DFT results

With BEEF-vdW, we obtain for Ti$_{6}$O (space group #65) a density of states within about 0.2 eV of the Fermi level of 0.805 states/eV per atom.

Calculations on the (001) surface of LaPdGe2 (space group Cmcm) (6.6 Å film) with DFT-r2SCAN yield a density of states within about 0.2 eV of the Fermi level of 0.772 states/eV per atom.

With optPBE-vdW, we obtain for the (100) surface of BaCoRhGe$_{2}$ (space group #119) (4.1 Å thick film) a density of states within about 0.2 eV of the Fermi level of 0.688 states/eV per atom.

With WC, we obtain for the (10$\bar{1}$0) surface of NiGe (space group #191) (14.3 Å thick film) a density of states within about 0.2 eV of the Fermi level of 0.653 states/eV per atom.

With DFT-PBEsol, we obtain for the (10$\bar{1}$1) surface of Mo$_{3}$N$_{2}$ (space group #167) (8.3 Å thick film) a density of states within about 0.2 eV of the Fermi level of 0.676 states/eV per atom.

Calculations on the (100) surface of Mg$_{6}$CuZn (space group #139) (4.4 Å thick film) with DFT-r2SCAN yield a density of states within about 0.2 eV of the Fermi level of 0.466 states/eV per atom.

With WC, we obtain for Sc$_{4}$AgZn (space group #123) a density of states within about 0.2 eV of the Fermi level of 1.651 states/eV per atom.

Calculations on Ag$_{2}$H$_{2}$F$_{5}$ (space group #71) with DFT-HSE06 yield a density of states within about 0.2 eV of the Fermi level of 0.272 states/eV per atom.

With DFT (LDA), we obtain for a film, in (001) orientation, of BaNiGe (about 8 Å thick, orientation given in the ordered crystal's axes, with tin in place of the outermost germanium) a density of states within about 0.2 eV of the Fermi level of 0.963 states/eV per atom.

Calculations on the (100) surface of Ni$_{7}$Al (space group #139) (8.7 Å thick film) with DFT-r2SCAN yield a density of states within about 0.2 eV of the Fermi level of 0.976 states/eV per atom, a spin polarisation near the Fermi level of -65.61 % and a largest spin moment on one atom of 0.807 μB.

Calculations on the (100) surface of Ru$_{2}$Si (space group #12) (19.4 Å thick film) with DFT-PBEsol yield a density of states within about 0.2 eV of the Fermi level of 0.758 states/eV per atom.

Calculations on the (11$\bar{2}$0) surface of SrPtSb (space group #187) (11.3 Å thick film) with r2SCAN+SOC yield a density of states within about 0.2 eV of the Fermi level of 0.488 states/eV per atom.

With DFT-HSE06, we obtain for V$_{3}$Cu (space group #65) a density of states within about 0.2 eV of the Fermi level of 0.654 states/eV per atom and a mean Fermi velocity of 4.533 10⁵ m/s.

Calculations on the (10-10) surface of In5Sn (space group R32) (9.9 Å film) with BEEF-vdW (remark: doubtful) yield a density of states within about 0.2 eV of the Fermi level of 0.405 states/eV per atom.

Calculations on the (110) surface of Ge$_{2}$SbTe$_{4}$ (space group #12) (3.9 Å thick film) with r2SCAN+SOC yield a density of states within about 0.2 eV of the Fermi level of 0.470 states/eV per atom.

With DFT-PBEsol, we obtain for the (11$\bar{2}$0) surface of LaAuGe (space group #187) (11.0 Å thick film) a density of states within about 0.2 eV of the Fermi level of 0.596 states/eV per atom.

Calculations on the (110) surface of Nb$_{3}$Rh (space group #225) (4.5 Å thick film) with BEEF-vdW yield a density of states within about 0.2 eV of the Fermi level of 0.900 states/eV per atom.

With DFT-HSE06, we obtain for the (100) surface of Sc$_{2}$Au$_{2}$Zn$_{3}$ (space group #12) (13.2 Å thick film) a density of states within about 0.2 eV of the Fermi level of 0.418 states/eV per atom.

With DFT-HSE06, we obtain for the (110) surface of HfRuFeGa (space group #216) (8.6 Å thick film) (remark: doubtful: the cells may be in different spin or electronic states, so their differences needn't come from the stated change) a density of states within about 0.2 eV of the Fermi level of 0.193 states/eV per atom, a spin polarisation near the Fermi level of 87.42 % and a largest spin moment on one atom of 3.115 μB.

Calculations on the (110) surface of Ru$_{2}$CoCuAl$_{4}$ (space group #99) (4.2 Å thick film) with DFT-PBEsol yield a density of states within about 0.2 eV of the Fermi level of 1.066 states/eV per atom, a spin polarisation near the Fermi level of -21.34 % and a largest spin moment on one atom of 0.485 μB.

With DFT-HSE06, we obtain for the (110) surface of TiMoGe$_{4}$ (space group #22) (6.4 Å thick film) (remark: doubtful) a density of states within about 0.2 eV of the Fermi level of 0.339 states/eV per atom.

With DFT-HSE06, we obtain for the (110) surface of CoPdNi$_{2}$ (space group #123) (3.6 Å thick film) (remark: doubtful: the run may have ended in a false, metastable or unconverged electronic or spin state) a density of states within about 0.2 eV of the Fermi level of 0.214 states/eV per atom, a spin polarisation near the Fermi level of -5.64 % and a largest spin moment on one atom of 2.333 μB.

With DFT (LDA), we obtain for the (110) surface of Zr$_{3}$In$_{2}$Al (space group #123) (8.7 Å thick film) a density of states within about 0.2 eV of the Fermi level of 1.020 states/eV per atom.

With r2SCAN+rVV10, we obtain for the (010) surface of NbCo (space group #62) (7.9 Å thick film) a density of states within about 0.2 eV of the Fermi level of 0.961 states/eV per atom.

Calculations on Ni2In3 (space group P-3m1) with DFT-PBEsol yield a density of states within about 0.2 eV of the Fermi level of 0.333 states/eV per atom.

With DFT-HSE06, we obtain for the (110) surface of TaNb$_{2}$Mn$_{3}$ (space group #123) (8.6 Å thick film) a density of states within about 0.2 eV of the Fermi level of 0.349 states/eV per atom, a spin polarisation near the Fermi level of -29.59 % and a largest spin moment on one atom of 3.684 μB.

With DFT-PBEsol, we obtain for the (001) surface of FeCo2 (space group C2/m) (4.0 Å film) a density of states within about 0.2 eV of the Fermi level of 1.086 states/eV per atom, a spin polarisation near the Fermi level of -71.97 % and a largest spin moment on one atom of 2.804 μB.

With HSE12s, we obtain for a film, in (001) orientation, of Fe$_{2}$Pd$_{6}$Ag (about 8 Å thick, orientation given in the ordered crystal's axes, with manganese in place of the outermost iron) a density of states within about 0.2 eV of the Fermi level of 0.301 states/eV per atom, a spin polarisation near the Fermi level of -33.45 % and a largest spin moment on one atom of 4.589 μB.

Calculations on the (001) surface of SrCuGe (space group #198) (9.7 Å thick film) with DFT-PBEsol yield a density of states within about 0.2 eV of the Fermi level of 0.681 states/eV per atom.

With DFT-r2SCAN, we obtain for CrAg$_{8}$ (space group #139) a density of states within about 0.2 eV of the Fermi level of 0.271 states/eV per atom, a spin polarisation near the Fermi level of -11.50 % and a largest spin moment on one atom of 4.126 μB.

With vdW-DF2, we obtain for the (001) surface of TiMoSi (space group Pnma) (4.0 Å film) a density of states within about 0.2 eV of the Fermi level of 0.859 states/eV per atom.

Calculations on the (001) surface of AgCu (space group #65) (12.4 Å thick film) with DFT-PBEsol yield a density of states within about 0.2 eV of the Fermi level of 0.307 states/eV per atom.